DFT results

formula; space group; system; theory; remark; result; expt.
ZrAlN2; P-3m1; -; PET-MAD-S 1.6 (machine-learned potential); -; mean atomic volume 10 Å^3/atom; -
MgHgZnTe3; P3m1; -; DFT (PBEsol); -; lowest optical phonon frequency at Γ (imaginary shown as negative) 20.35 cm^-1; -
PtIr(11-20); R-3m; 9.6 Å thick film; DFT (PBEsol); -; DOS near E_F (about ±0.2 eV) 1.572 states/eV per atom; -
ZrTi2N3; Immm; -; PET-OMAD-S (machine-learned potential); -; "transverse elastic wave velocity in the polycrystal 4.743 km s⁻¹; θ_D from the mean sound velocity 725.0 K"; -
Nb2WCN2(11-20); P3m1; 4.4 Å thick film; DFT (r2SCAN); doubtful: it includes the strain energy of another functional's geometry; surface formation energy 3.3 J m⁻²; -
CoCuSi2; Pmn21; (100) surface, 12.0 Å film; DFT (PBE); -; "nearest-neighbor distance averaged over all atoms 2.274 Å; slab thickness d between the centres of the outermost atoms 10.22 Å; shortest interatomic distance d_min 2.216 Å"; -
Al2InGaTeSe3; Cm; two-dimensional (2D) nanosheet, number of layers: 1; PBE+D3(BJ); -; calculated electronic band gap 1.8 eV; -
SnGeS2; Pmc2_1; two-dimensional (2D) nanosheet, layer count 4; DFT (r2SCAN); -; average electron effective mass 0.61 m₀; -
K2PtH4(100); I4/mmm; 8.5 Å thick film; PET-OMat-S (machine-learned potential); -; surface formation energy 0.2 J m⁻²; -
Zr3Mo3Bi2; R32; neutral C interstitial (C_i), pure-element reservoirs, 32-atom supercell; DFT (PBE); -; ΔE_f 0.6 eV; -
Pt2GeSi; Pm; substitutional Au impurity at the Pt site (AuPt) (site 2 of 8), substituted fraction x = 1/16; DFT (PBEsol); -; "a 5.722 Å; cell parameter along the b axis 3.643 Å; lattice constant c 12.03 Å; average nearest-neighbor distance at the 10-coordinate dopant site 2.731 Å; lattice volume change on a per-atom basis 0.796 %"; -
CoNiSi4; Pmmn; -; DFT (PBEsol); -; DOS near E_F (about ±0.4 eV) 0.189 states/eV per atom; -
t-hafnium oxide(100); -; 7.1 Å thick film; DFT (LDA); -; electron affinity (EA) 2.4 eV; HfO2 (phase not stated): electron affinity = 2.5 eV
iridium(III) selenide; Pbcn; -; DFT (PBEsol); -; "a 8.871 Å; cell parameter along the b axis 6.311 Å; lattice constant c 6.438 Å; theoretical density 11.45 g cm⁻³; nearest-neighbor distance averaged over all atoms 2.444 Å; shortest interatomic distance d_min 2.432 Å"; -
Ga4SeS3; Cm; -; MACE-MPA-0+D3(BJ) (machine-learned potential); -; mean atomic volume 23 Å^3/atom; -
rhombohedral bismuth(0001); -; 11.5 Å thick film; DFT (PBE); -; workfunction 4.2 eV; Bi (R-3m): work function = 4.23 eV (photoelectric)